Simulation summary

| compound | space group | system | functional | net spin on the atom (in its Voronoi cell) [electrons] |
|---|---|---|---|---|
| 4H-SiC | P63mc | interstitial C next to interstitial H, 4H polytype, charge 0, spin 1/2, about Cs symmetry, nucleus: Si with 4 C at 1.78 to 1.90 Å, 1.78 Å from the atom with the most spin | r2SCAN on HSE06 geometries | 0.029 |
| diamond cubic Si | Fd-3m | Sb on Si's site next to interstitial C, charge 0, spin 1/2, about Cs symmetry, nucleus: C with 3 Si at 1.77 to 1.80 Å, part of the defect, 1.77 Å from the atom with the most spin | PBEsol on HSE06 geometries | 0.008 |